Calculations on CsMo<sub>2</sub>O<sub>6</sub> (Fd-3m) with PBE yield a lattice constant a of 10.39 Å, a density of 4.984 g/cm³ and a mean distance to the nearest neighbour of 2.085 Å.
With r2SCAN, we obtain for CHf<sub>4</sub>N<sub>2</sub> (Cmme) a lattice constant a of 6.423 Å, a lattice constant b of 9.142 Å, a lattice constant c of 6.422 Å, a density of 13.28 g/cm³, a mean distance to the nearest neighbour of 2.235 Å and a shortest distance from Hf to its first shell of neighbours of 2.185 Å.
With PBE+U, we obtain for Li<sub>3</sub>O<sub>12</sub>TmV<sub>4</sub> (P1) a lattice constant a of 6.362 Å, a lattice constant b of 6.362 Å and a lattice constant c of 6.390 Å.
Calculations on La<sub>2</sub>NiO<sub>6</sub>Sn (Fm-3m) (10 GPa) with PBE yield a lattice constant a of 7.884 Å, a density of 7.470 g/cm³, a mean distance to the nearest neighbour of 2.119 Å and a mean distance from the Ni site to its 6 nearest neighbours of 1.946 Å.
With PBE, we obtain for Br<sub>3</sub>ClO<sub>10</sub>Pb<sub>6</sub>W<sub>2</sub> (Amm2) (under uniaxial strain of -1% in the [001] direction) a lattice constant a of 11.38 Å, a lattice constant b of 5.744 Å, a lattice constant c of 13.44 Å, a density of 7.738 g/cm³, a mean distance to the nearest neighbour of 2.276 Å and a shortest distance from W to its first shell of neighbours of 1.734 Å.
With PBE, we obtain for C<sub>4</sub>Hf<sub>3</sub>Nb (Pm-3m) (16 GPa) a lattice constant a of 4.517 Å, a density of 12.19 g/cm³, a mean distance to the nearest neighbour of 2.258 Å, a shortest distance from Nb to its first shell of neighbours of 2.258 Å, a longest distance from Nb to its first shell of neighbours of 2.258 Å and a change in volume of -5.424 %.
With PBEsol, we obtain for GaNaSe<sub>2</sub> (I-42d) a lattice constant a of 6.660 Å, a lattice constant c of 9.421 Å, a density of 3.984 g/cm³ and a mean distance to the nearest neighbour of 2.528 Å.
With r2SCAN, we obtain for TaNb6N7 (R-3) (at 9 GPa) a lattice constant a of 8.246 Å, a lattice constant c of 7.474 Å, a density of 9.468 g/cm³, a mean distance to the nearest neighbour of 2.128 Å, a shortest distance from Ta to its first shell of neighbours of 2.105 Å and a longest distance from Ta to its first shell of neighbours of 2.105 Å.